First-principles data

- Al2 Au4 Sr3 (C2/m, no. 12), silver atom occupying a gold lattice site (3-fold site), 1 in 12: AM05 density of states within about 0.4 eV of the Fermi level 0.538 states/eV per atom
- Nb2 S8 V1 W1 (Pmm2, no. 25), neutral vanadium-on-niobium antisite (site 2 of 2), 24-atom cell: r2SCAN meta-GGA (remark: doubtful: the cells may be in different spin or electronic states, so their differences needn't come from the stated change) density of states within about 0.4 eV of the Fermi level 0.312 states/eV per atom, net spin moment of the cell 4.867 μB
- Ga4 Ni3 Ru1 Y2 (P-4m2, no. 115), neutral missing nickel atom (4-fold site), 30-atom cell: r2SCAN meta-GGA density of states within about 0.4 eV of the Fermi level 0.600 states/eV per atom
- Y4Pd3Cu (Pmm2), neutral Pd interstitial, 32-atom cell: DFT (PBEsol) density of states within about 0.4 eV of the Fermi level 0.665 states/eV per atom
- Mn1 N2 W1 (P6<sub>3</sub>/mmc, no. 194): optPBE-vdW density of states within about 0.4 eV of the Fermi level 0.443 states/eV per atom, spin polarisation near the Fermi level -6.47 %, largest spin moment on one atom 2.277 μB
- LaAg3Zn2 (P6/mmm), neutral Ag vacancy, 36-atom cell: HISS density of states within about 0.4 eV of the Fermi level 0.465 states/eV per atom
- D88 Zr<sub>5</sub>Si<sub>3</sub>, indium atom occupying a silicon lattice site, 1 in 12: TASK density of states within about 0.4 eV of the Fermi level 0.435 states/eV per atom
- Cu1 Si3 Sr1 (I4mm, no. 107): vdW-DF2 density of states within about 0.4 eV of the Fermi level 0.258 states/eV per atom
- Pt5GaP (P4/mmm), Ag substituting for Ga, 1 in 4: DFT (PBEsol) density of states within about 0.4 eV of the Fermi level 0.360 states/eV per atom
- Nb1 Ni4 Rh1 (F-43m, no. 216): mBEEF density of states within about 0.4 eV of the Fermi level 1.011 states/eV per atom
- B2 Ba1 Co2 (I4/mmm, no. 139): HSE06 hybrid DFT density of states within about 0.4 eV of the Fermi level 0.233 states/eV per atom
- In2 La1 Sn1 (P4/mmm, no. 123), barium atom occupying a lanthanum lattice site, 1 in 8: HSEsol density of states within about 0.4 eV of the Fermi level 0.415 states/eV per atom
- ordered Ta<sub>0.6</sub>Nb<sub>0.4</sub>N (P-6m2, no. 187), neutral missing niobium atom, 40-atom cell: DFT (PBEsol) density of states within about 0.4 eV of the Fermi level 0.223 states/eV per atom
- In6 La1 Y2 (P6/mmm, no. 191): mBEEF density of states within about 0.4 eV of the Fermi level 0.459 states/eV per atom
- C4 Cr1 Mo1 W2 (P-62m, no. 189): DFT (PBEsol) density of states within about 0.4 eV of the Fermi level 0.341 states/eV per atom
- Pt2 S2 Se4 Ti1 (P-3m1, no. 164), neutral missing titanium atom, 36-atom cell: BEEF-vdW (remark: doubtful: it relaxed to a cell whose proportions differ from the given one's by over 8%) density of states within about 0.4 eV of the Fermi level 0.404 states/eV per atom